First-principles data

TiNbNi6 in Pmm2, (021) surface, no spin by r2SCAN → surface energy 2.54 J/m2